Within r²SCAN+rVV10, the etch step (*O)3Si(NH2) + HF(g) → (*O)2SiF(NH2) + *OH (HF breaking the Si-O back bond) on α-cristobalite SiO2(101) with 4.9 NH2 per nm² (1.63 nm² cell) (remark: the saddle covers only a later part of the step; the surface is metastable, as it has a lower form) is found to have a Si-F distance at the transition state (a bond that the reaction forms) of 1.66 Å, a O-H distance at the transition state (a bond that the reaction forms) of 0.97 Å, a F-H distance at the transition state (a bond that the reaction breaks) of 2.06 Å and a Si-O distance at the transition state (a bond that the reaction breaks) of 2.16 Å.
The etch step (*Si)2(*SiI)SiI + HF(g) → (*Si)2SiIF + *SiHI (HF breaking the Si-Si dimer bond) on Si(100)-2×1 with the dangling bond of every dimer atom saturated by one I (1.18 nm² cell) was studied in r²SCAN+rVV10 (remark: includes the strain of a crowded layer), where its Si-F distance at the transition state (a bond that the reaction forms) equals 1.92 Å, its Si-H distance at the transition state (a bond that the reaction forms) equals 1.75 Å, its F-H distance at the transition state (a bond that the reaction breaks) equals 1.19 Å, its Si-Si distance at the transition state (a bond that the reaction breaks) equals 2.82 Å and its lower bound on the transition state's imaginary frequency equals 1072 cm-1.